DFT results

monoclinic K2O4Rb2Rh (C2/m, no. 12) was studied in r2SCAN meta-GGA, where its largest spin moment on one atom equals 1.474 μB.